{"formula": "ZnFe₃Ti₂", "sg": "P6₃/mmc, No. 194", "xc": "r2SCAN", "mean Bader charge (Ti) [e]": 1.23, "mean Bader charge (Fe) [e]": -0.63, "mean Bader charge (Zn) [e]": -0.57}
{"formula": "europium(II) thiocyanate", "sg": "C2/c, No. 15", "xc": "r2SCAN", "nearest neighbours (C–N) [Å]": 1.18, "nearest neighbours (C–S) [Å]": 1.62, "nearest neighbours (Eu–N) [Å]": 2.63}